DFT results

Hf4ZrTiN6 in P-1, triclinic, B substituting for N (next to 6 Hf), sublattice concentration 1/12 by HSE06 => density of states N(E) averaged over approximately EF ± 0.4 eV 0.277 states/eV per atom
Ru4IrNiAl4 in P4mm, neutral Ni-on-Ir antisite, 40-atom cell, from the pure elements by MACE-MPA-0 (machine-learned potential) => defect formation enthalpy ΔHf -0.2 eV